Sn2SbTe [R-3m]; r2SCAN+rVV10; absorption of a small sphere in water (400 to 700 nm) 7.9 μm²/μm³; absorption of a small sphere in water (700 to 1350 nm) 2.5 μm²/μm³
Au1 Hf3 Pt12 [#123]; r2SCAN; absorption of a small sphere in water (400 to 700 nm) 10 μm²/μm³; absorption of a small sphere in water (700 to 1350 nm) 3.6 μm²/μm³